According to HSE06 on r²SCAN+rVV10 geometries, an isolated slab with 4 metal-atom layers built from bulk ferroelectric Pca21 HfO$_{2}$ in the (001) orientation (polar axis along c, 1×2 supercell, 1 O²⁻ transferred from the negative to the positive surface per 52 Å²) (remark: not checked against measurements; it may have no barrier to the lower form; rough, as the bare film leaves this phase; only metastable) has an energy change ΔE on adding charges to the faces of the bare film, per pair (negative if exothermic) of 3.299 eV.
At the LDA on r²SCAN+rVV10 geometries level, a free-standing (001) film of 4 cation layers cut from tetragonal (P42/nmc) Hf0.5Zr0.5O2 (indexed on a 3.6 × 3.6 × 5.2 Å cell, Hf and Zr in alternate planes, with 2 × (O replaced by 2 F) on each face per 26 Å² cell) (remark: not checked against measurements; the film left that phase as it relaxed, and what it became depends on the search; the bare film is only metastable) shows an E$_{sub}$ per substitution of 2 F for one O on the pristine slab, using HF and producing H$_{2}$O (negative when energetically favoured) of -2.541 eV.
At the LDA on r²SCAN+rVV10 geometries level, an unsupported 6-cation-layer ZrO$_{2}$ (001) slab cleaved from the tetragonal P42/nmc phase (hkl in the 3.6 × 3.6 × 5.2 Å cell setting, NH-for-O substitution at 1 per 26 Å² on each face) (remark: not checked against measurements; the bare film is only metastable) shows an energy of reaction of the bare film with NH$_{3}$ to release H$_{2}$O, per O replaced by NH (exothermic if negative) of 0.992 eV.